DFT results

With r2SCAN+rVV10, we obtain for a (001)-oriented triclinic CrIn3Al8Sb12 surface [No. 1] a surface energy of 0.77 J/m2.
With r2SCAN, we obtain for a (010)-oriented orthorhombic CuPtSbS2 surface [No. 36] a surface energy of 0.47 J/m2.
Calculations on a (310)-oriented tetragonal Zr3Ga2 surface [No. 127] with r2SCAN yield a surface energy of 1.89 J/m2.
Calculations on a (110)-oriented orthorhombic Y2Ni9Ga surface [No. 65] with r2SCAN yield a surface energy of 1.97 J/m2.
With r2SCAN+rVV10, we obtain for a (001)-oriented monoclinic Mn2VO5 surface [No. 15] a surface energy of 1.03 J/m2.
Calculations on a (110)-oriented cubic MgRh2Si surface [No. 225] with r2SCAN yield a surface energy of 1.42 J/m2.
With r2SCAN+rVV10, we obtain for a (0001)-oriented ilmenite-type ZnMnO3 surface a surface energy of 0.88 J/m2.
With r2SCAN, we obtain for a (11-1)-oriented beta-zirconium molybdate surface a surface energy of 0.61 J/m2.
Calculations on the (100) surface of MgFeGaO4 [P4122] with r2SCAN+U yield a surface energy of 1.80 J/m2.
Calculations on the (01-12) surface of TiMnAs2 [P-3m1] with r2SCAN yield a surface energy of 1.01 J/m2.
With r2SCAN, we obtain for the (20-23) surface of WIrB4 [P-6m2] a surface energy of 2.70 J/m2.
Calculations on a (111)-oriented tetragonal KNaGdNbO5 surface [No. 129] with r2SCAN yield a surface energy of 0.69 J/m2.
Calculations on a (10-11)-oriented rhombohedral Cs16OF15 surface [No. 166] with r2SCAN yield a surface energy of 0.21 J/m2.
With r2SCAN, we obtain for the (012) surface of YMoN2 [Pnma] a surface energy of 1.83 J/m2.
With r2SCAN, we obtain for a (110)-oriented monoclinic Gd2MoO6 surface [No. 15] a surface energy of 0.89 J/m2.
With PBEsol, we obtain for a (121)-oriented orthorhombic perovskite CaVO3 surface a surface energy of 1.19 J/m2.
Calculations on a (11-20)-oriented trigonal ordered Hg0.5Cd0.5S surface [No. 156] with r2SCAN+rVV10 yield a surface energy of 0.43 J/m2.
Calculations on a (105)-oriented tetragonal Mg6AuIn3 surface [No. 123] with r2SCAN yield a surface energy of 0.57 J/m2.
Calculations on the (210) surface of half-Heusler YPdBi [F-43m] with r2SCAN+rVV10 yield a surface energy of 1.35 J/m2.
With r2SCAN, we obtain for a (01-11)-oriented trigonal Sr2H2Te surface [No. 164] a surface energy of 0.28 J/m2.
Calculations on a (10-1)-oriented monoclinic Ba2SnS4 surface [No. 14] with r2SCAN yield a surface energy of 0.35 J/m2.
With r2SCAN, we obtain for a (111)-oriented tetragonal CaSc2Au3 surface [No. 123] a surface energy of 1.11 J/m2.
With r2SCAN, we obtain for the (010) surface of ferberite (FeWO4) [P2/c] a surface energy of 0.61 J/m2.
Calculations on a (114)-oriented orthorhombic La3Pt4Zn4 surface [No. 71] with r2SCAN yield a surface energy of 1.06 J/m2.